According to r2SCAN+rVV10, ferroelectric orthorhombic (Pca2_1) Hf0.5Zr0.5O2(111) sandwiched between short-circuited Ir(111) electrodes (6 cation planes thick, ordered alloy, fcc Ir strained to fit the film, abrupt single-domain model, polarization counted from cubic fluorite, with 1/2 O added and 1/2 H added for each outermost cation at its top interface, polarized away from the top interface, at the interface that the polarization points toward) (remark: not checked against measurements) has an areal density of contacts from the film's Hf to the electrode's Ir of 13.3 per nm², a shortest length of contacts from the film's Hf to the electrode's Ir of 2.96 Å and a mean length of contacts from the film's Hf to the electrode's Ir of 3.29 Å.